DFT results

Within PBEsol, Sn3Zn3Se4Te2 (P3m1) is found to have a density of 5.084 g/cm³, a mean distance to the nearest neighbour of 2.602 Å, a lattice constant a of 4.066 Å, a lattice constant c of 25.62 Å and a mean distance from the Sn site to its 4 nearest neighbours of 3.017 Å.